With r2SCAN+D3(BJ), we obtain for a Na dopant on a Ba site (Na_Ba) in monoclinic BaSbSe2F in P2_1/c, no. 14 (1 out of 8) a substitution energy of 4.49 eV.
Calculations on the (11-20) surface of InNiO3 in R3c (5.2 Å film) with r2SCAN meta-GGA yield an electron affinity of 5.97 eV.
With r2SCAN meta-GGA, we obtain for CdIn2SnAsP3 in Cm a density of 4.963 g/cm³, a mean distance to the nearest neighbour of 2.549 Å, a lattice constant a of 8.442 Å, a lattice constant b of 8.444 Å, a lattice constant c of 7.247 Å and a β of the conventional cell of 125.5 °.
With r2SCAN meta-GGA, we obtain for Pd6CuAl2 in Fmmm a lattice constant a of 4.073 Å, a lattice constant b of 10.23 Å, a lattice constant c of 12.20 Å, a density of 9.886 g/cm³, a mean distance to the nearest neighbour of 2.543 Å and a shortest distance between two atoms of 2.520 Å.
With optB88-vdW, we obtain for the (010) surface of Zr2CoSi in Pmc21 (10.6 Å film) (remark: doubtful: it includes the strain energy of another functional's geometry) a surface energy of 2.21 J/m².
Calculations on a neutral Si-on-Rh antisite (Si_Rh) in tetragonal YRhPtSi2 in I-4m2, no. 119 (25 atoms/cell) with DFT (PBEsol) yield a density of states within about 0.4 eV of the Fermi level of 0.447 states/eV per atom.
Calculations on cubic ordered PdAl0.875Ga0.125 in Fd-3m, no. 227 (two widely spaced dopants) with r2SCAN meta-GGA yield a density of states within about 0.4 eV of the Fermi level of 0.321 states/eV per atom and an interaction energy of the pair (negative for attraction) of 0.018 eV.
Calculations on CsRb3Pt2Bi4 in Amm2 with PET-OMat-S (machine-learned potential) yield a volume of 40.8 Å³ per atom.